Simulation summary

CoI3 (R-3, #148) by r2SCAN+rVV10 -> lowest zone-center optical phonon frequency (negative if imaginary) 62.78 cm⁻¹
Cd2Hg2ZnSe5 (R3m, #160), under biaxial strain of +1.2% in the (10-10) plane by PET-OMat-S (machine-learned potential) -> lowest zone-center optical phonon frequency (negative if imaginary) 20.76 cm⁻¹
NiSi (Pmmn, #59), under +4.5% shear between [010] and [100] by LDA -> lowest zone-center optical phonon frequency (negative if imaginary) 170.3 cm⁻¹
YPdP (P6_3/mmc, #194) by AM05 -> lowest zone-center optical phonon frequency (negative if imaginary) 62.66 cm⁻¹
Ba2AgAuSb2 (Pc, #7), +0.5% uniaxial strain parallel to [100] by SevenNet-0 (machine-learned potential) -> lowest zone-center optical phonon frequency (negative if imaginary) 28.60 cm⁻¹
MgO2 (Pa-3, #205), +3% uniaxial strain parallel to [001] by r2SCAN -> lowest zone-center optical phonon frequency (negative if imaginary) 219.4 cm⁻¹
YScCu2Ge2 (P3m1, #156) by PBEsol -> lowest zone-center optical phonon frequency (negative if imaginary) 90.98 cm⁻¹
CsLiSnBr4Cl2 (C2, #5), under biaxial strain of -1% in the (001) plane by PET-MAD-S 1.6 (machine-learned potential) -> lowest zone-center optical phonon frequency (negative if imaginary) 29.86 cm⁻¹
ZnAlAsS (R3m, #160), biaxially strained by +3% in the (10-10) plane, cell otherwise fixed by r2SCAN -> lowest zone-center optical phonon frequency (negative if imaginary) 77.34 cm⁻¹, average high-frequency dielectric constant 6.872, static refractive index n(0) averaged over directions 2.622
BaPd2Sn2 (C2/m), +2.4% uniaxial strain along [100], other dimensions held by PBEsol -> lowest zone-center optical phonon frequency (negative if imaginary) 53.70 cm⁻¹
inverse perovskite Ti3InN, under biaxial strain of +2% in the (001) plane by PBEsol -> lowest zone-center optical phonon frequency (negative if imaginary) 162.3 cm⁻¹
BiSbSe3 (Pmn2_1, #31) by r2SCAN+D3(BJ) -> lowest zone-center optical phonon frequency (negative if imaginary) 14.00 cm⁻¹